Calculated properties

[r2SCAN+D3(BJ)] C18H8N4O2 (space group C2/m, No. 12), +2% [100] uniaxial strain: energy relative to the unstrained cell = 0.127 meV/atom, uniaxial stress, positive in tension = 0.221 GPa
[r2SCAN] Pb5HgSe6 (space group C2/m, No. 12), ε_biax = +0.75% in the (001) plane: energy relative to the unstrained cell = 0.624 meV/atom, mean in-plane stress, positive in tension = 0.486 GPa
[r2SCAN] In3Ga4P3Sb4 (space group R3m, No. 160), +0.75% [0001] uniaxial strain: energy relative to the unstrained cell = 0.535 meV/atom, uniaxial stress, positive in tension = 0.838 GPa
[CHGNet 0.3.0 (machine-learned potential)] Ag2Sn2SiGeSe8 (space group C2, No. 5), ε_biax = -2% in the (010) plane (remark: doubtful: it relaxed to a cell whose proportions differ from the given one's by over 8%): energy relative to the unstrained cell = 0.777 meV/atom, mean in-plane stress, positive in tension = -0.234 GPa
[PET-OMAD-S (machine-learned potential)] ditantalum boride (space group I4/mcm, No. 140), ε_biax = +1.5% in the (001) plane: energy relative to the unstrained cell = 7.703 meV/atom, mean in-plane stress, positive in tension = 6.111 GPa
[PET-OMat-S (machine-learned potential)] Ca2H3Br (space group P-3m1, No. 164), +0.8% [0001] uniaxial strain: energy relative to the unstrained cell = 0.246 meV/atom, uniaxial stress, positive in tension = 0.680 GPa
[PBEsol] KMgBiI6 (space group P312), +1.5% biaxial strain in the (0001) plane: energy relative to the unstrained cell = 1.489 meV/atom, mean in-plane stress, positive in tension = 0.380 GPa
[PET-MAD-S 1.6 (machine-learned potential)] CuBS2 (space group I-42d, No. 122), +1.12% shear deformation between [110] and [001]: energy relative to the unstrained cell = 0.450 meV/atom, shear stress = 0.890 GPa
[PBEsol] α-PbO2-type germania, ε_biax = -3% in the (010) plane: energy relative to the unstrained cell = 24.85 meV/atom, mean in-plane stress, positive in tension = -14.25 GPa
[MACE-MPA-0 (machine-learned potential)] Ca2Ni6Cu3Ag (space group Imm2, No. 44), -0.75% [001] uniaxial strain: energy relative to the unstrained cell = 0.335 meV/atom, uniaxial stress, positive in tension = -0.968 GPa
[r2SCAN] CdGa4Sb4S (space group R3m, No. 160), +2.4% [11-20] uniaxial strain: energy relative to the unstrained cell = 3.919 meV/atom, uniaxial stress, positive in tension = 1.897 GPa
[SevenNet-0 (machine-learned potential)] FeCo2Ni (space group I-4m2), -0.8% biaxial strain in the (001) plane: energy relative to the unstrained cell = 0.550 meV/atom, mean in-plane stress, positive in tension = -1.020 GPa